According to DFT (r2SCAN), an O atom (bonded to 2 Ga and 1 Zn; 3.86 Å from the defect) at interstitial H (charge -1; as a hydroxyl; nearest metals Zn at 2.2 Å, Ga at 2.2 Å, Ga at 2.6 Å, Zn at 2.8 Å and In at 3.1 Å) in a-InGaZnO4 (remark: such values missed their lab check; a learned potential made the glass; metals trap two of the electrons, and in HSE06 such forms are almost never as stable as charge +1; includes a lasting rearrangement of the glass) has a nuclear quadrupole coupling constant C_Q of ¹⁷O of 4.74 MHz and an EFG asymmetry parameter η of 0.44.